First-principles data

Task: estimate the r²SCAN result for LuNaPo2 [R-3m].
Answer: hole mass (harmonic mean over directions) 0.231 m_e

Q: What does MS-PBEl give for Br5Cs2IK4 [Cmmm] (remark: doubtful)?
A: The hole mass (harmonic mean over directions) is 1.102 m_e.

Task: estimate the r2SCAN+D3(BJ) result for a two-dimensional crystal of HfPt3S8 [C2/m] (N = 2 layers) (remark: doubtful).
Answer: hole mass (harmonic mean over directions) 1.435 m_e

Task: estimate the PBEsol result for Al3As4Ga2P [R3m].
Answer: hole mass (harmonic mean over directions) 0.187 m_e

Q: What does r²SCAN give for Ag2AlGaTe6Zn2 [P1] (remark: doubtful)?
A: The hole mass (harmonic mean over directions) is 0.634 m_e.

Q: What does r²SCAN give for Mg4NiO5 [C2/m] (remark: doubtful)?
A: The hole mass (harmonic mean over directions) is 3.537 m_e.

Task: estimate the GAM result for Li2Pb2S3 [C2/m].
Answer: hole mass (harmonic mean over directions) 0.830 m_e

Q: What does HSE06 give for AlN [Fm-3m]?
A: The hole mass (harmonic mean over directions) is 0.563 m_e.

Q: What does PBEsol give for AuBa2P [R3m] (remark: doubtful)?
A: The hole mass (harmonic mean over directions) is 1.911 m_e.

Q: What does r²SCAN give for CdMg3O5Zn [P1] (remark: doubtful)?
A: The hole mass (harmonic mean over directions) is 1.332 m_e.

Q: What does LDA give for CaO6Sr5 [C2/m]?
A: The hole mass (harmonic mean over directions) is 0.804 m_e, the shear modulus (Hill average) is 70.50 GPa, the Young's modulus (Hill average) is 174.3 GPa, the Poisson's ratio (Hill average) is 0.236 and the longitudinal speed of sound in a polycrystal is 6.371 km/s.

Task: estimate the SCAN result for Al8As12Ga3In [Cm].
Answer: hole mass (harmonic mean over directions) 0.212 m_e

Q: What does BLYP give for AgBr4CuZn [P222]?
A: The hole mass (harmonic mean over directions) is 1.695 m_e, the shear modulus (Hill average) is 6.08 GPa, the Young's modulus (Hill average) is 16.71 GPa, the highest zone-centre vibration of the computed cell is 190.5 cm⁻¹, the energy of mixing from Cu2ZnBr4 and Ag2ZnBr4 in the P-42m structure is 2.907 meV/atom and the Poisson's ratio (Hill average) is 0.375.

Task: estimate the PBEsol result for CuNaPRb [P2_1/m] (remark: doubtful).
Answer: hole mass (harmonic mean over directions) 1.520 m_e

Task: estimate the mTASK result for Al2BGaN4 [I-4].
Answer: hole mass (harmonic mean over directions) 0.623 m_e

Task: estimate the HISS result for N2NaTa [I-42d] (remark: doubtful).
Answer: hole mass (harmonic mean over directions) 1.248 m_e

Task: estimate the r2SCAN+D3(BJ) result for a two-dimensional crystal of Hf3S2Se8Zr2 [Cm] (1 ML).
Answer: hole mass (harmonic mean over directions) 0.207 m_e

Q: What does v2-sregTM give for SiTe3Y [P-31m]?
A: The hole mass (harmonic mean over directions) is 0.369 m_e.

Q: What does TASK give for CuIrS2 [P21/m] (remark: doubtful)?
A: The hole mass (harmonic mean over directions) is 0.680 m_e.

Task: estimate the LDA result for As3Be2PSn2 [C2].
Answer: hole mass (harmonic mean over directions) 0.157 m_e

Q: What does PBEsol give for Cl6SrTh [R-3] (remark: doubtful)?
A: The hole mass (harmonic mean over directions) is 3.619 m_e.

Task: estimate the MS1 result for BaISbSr [R3m].
Answer: hole mass (harmonic mean over directions) 0.710 m_e

Q: What does SCAN give for Ag2S8TiY2Zr [C2/m]?
A: The hole mass (harmonic mean over directions) is 0.390 m_e and the energy of mixing from YAgZrS4 and YAgTiS4 in the Imma structure is 3.991 meV/atom.

Task: estimate the AM05 result for SnGe3STe2Se [P1] (remark: doubtful: the gap is so narrow that the bands may be inverted).
Answer: hole mass (harmonic mean over directions) 0.114 m_e